Calculated properties

Crystal	Case	Theory	Remark	Result
TiN(111) with a mixed O/OH termination (O:OH = 2:1) filling all sites of the next N layer	C atom (in C4HF5, which has no bond to the surface; bonded to 2 C and F) of reacted hexafluorobutadiene (split into C4HF5 (with H from the slab, with no bond to the surface) and HF (with H from the slab, with no bond to the surface)), adsorbed at a surface density of 1.08 × 10¹⁴ per cm²	r2SCAN+rVV10	an idealized termination; other products may be lower	C-C bond length (min) 1.33 angstrom; maximum bond distance r_max(C–C) 1.43 angstrom; bonded C–F distance 1.34 angstrom; height above the topmost non-hydrogen atom of the adsorbate-free surface 3.5 angstrom
gaseous Ga(C3H9OP)Cl3 (C3H9OP has SMILES CP(C)(C)=O)	from the crystal with space group Cc, 2 formula units per primitive cell	rev-vdW-DF2	-	dipole moment 10.49 D; harmonic frequency of the softest vibrational mode 39 1/cm; mean r(Ga–Cl) 2.172 angstrom; mean r(Ga–O) 1.940 angstrom
CH₂NHC(ads) → CHNHC(ads) + H(ads) on the Ni(111) surface	-	rev-vdW-DF2	not checked against measurements	surface reaction energy ΔE, each adsorbate in its own cell 0.11 eV
amorphous SiO2 with 4.1 OH per nm²	MoO2Cl2 adsorbed on a full inhibitor layer of ethanol (bound by EtOH + OH* → C2H5O* + H2O; 3.4 per nm²), less one molecule per cell,, 1.45 nm² cell	transition-state theory on optB88-vdW//r2SCAN+rVV10	not checked against measurements; one patch of a glass that a learned potential made; the slab has a lower form; with estimated vibrations	activation energy of non-dissociative desorption at 400 °C (Arrhenius) 0.72 eV; log10 of the rate coefficient for molecular desorption in s⁻¹ at 250 °C 10.4; log10 of the rate coefficient for molecular desorption in s⁻¹ at 400 °C 12.0; log10 of the rate coefficient for molecular desorption in s⁻¹ at 550 °C 13.0
gas-phase reaction ReBr3 → ReBr2 + Br	-	PBE0-D3(BJ)	-	d(Re-Br) to the leaving ligand in the reactant 2.383 angstrom; total Wiberg-Mayer bond index to the leaving ligand 0.97; relaxed force constant of the cleaved bond, before cleavage 208 N/m; net Bader charge on the leaving group in the reactant -0.40 e; D_e (frozen fragment geometries) 308 kJ mol⁻¹
dissociative electron attachment to gas-phase GaCl(OH)₂ yielding Cl⁻ and Ga(OH)₂	-	r2SCAN-D4//ωB97X-D3(BJ)	not checked against measurements	thermodynamic threshold energy at 0 K 0.63 eV
the reactant complex of the gas-phase abstraction HfI4 + CH3 → HfI3 + CH3I	doublet	ωB97X-D3(BJ)	-	entropy relative to the separated reactants at 298 K and 1 bar -121.7 J/(mol K); additional inter-reactant Hf–C bond distance 2.92 angstrom; MBO(Hf–C) for the additional bond between reactants 1 and 2 0.29; Σq_Hirshfeld (atoms of reactant 1) -0.09 e; spin density summed over the first reactant's atoms 0.21
amorphous gallium-zinc oxide (2:1 Ga:Zn)	Ga atom (bonded to 4 O; 2.37 Å from the defect) at an O vacancy holding one H (charge +1; as H on metal; the missing O was bonded to 2 Ga and 2 Zn; nearest metals Ga at 1.8 Å, Zn at 2.1 Å, Ga at 2.4 Å, Zn at 2.6 Å and Ga at 3.4 Å)	LAK on r2SCAN geometries	such values missed their lab check; a learned potential made the glass; the sign means little, as η is near 1	nuclear quadrupole coupling constant C_Q of ⁷¹Ga -23.7 MHz